Calculated properties

Ba2TiSnO6 (P4/mmm), -2.4% uniaxial deformation along [001]; GGA-PBE; energy relative to the unstrained cell: 5.958 meV/atom; uniaxial stress, positive in tension: -5.763 GPa
MoSTe (Cm), +4.5% strain along [001], no Poisson relaxation; PBE+D3(BJ); energy relative to the unstrained cell: 18.22 meV/atom; uniaxial stress, positive in tension: 6.031 GPa
ordered Ga0.8Al0.2As0.2P0.2Sb0.6 (Cm), -1.5% uniaxial deformation along [001]; GGA-PBE; energy relative to the unstrained cell: 1.998 meV/atom; uniaxial stress, positive in tension: -1.582 GPa
Ca2NH (P-3m1), [11-20], [1-100] shear strain component = +4.5%; GGA-PBE; energy relative to the unstrained cell: 4.555 meV/atom; shear stress: 1.957 GPa
ordered Sn0.25Si0.75 (Fmm2), [100], [001] shear strain component = +3.6%; GGA-PBEsol; energy relative to the unstrained cell: 3.757 meV/atom; shear stress: 1.364 GPa
Sb2Ge3O9, sheet, +1.5% uniaxial strain in its plane, at right angles to a shortest lattice vector; LDA; energy relative to the unstrained cell: 0.420 meV/atom; uniaxial stress, positive in tension: 0.282 N/m
trigonal BaSi2 (P-3m1), +3% shear strain between [11-20] and [0001]; MACE-MPA-0 (machine-learned potential); energy relative to the unstrained cell: 3.189 meV/atom; shear stress: 1.329 GPa
MgCoGeO4 (Imma), +0.5% biaxial strain parallel to (010); rigid-ion Morse (force field); energy relative to the unstrained cell: 0.478 meV/atom; mean in-plane stress, positive in tension: 1.457 GPa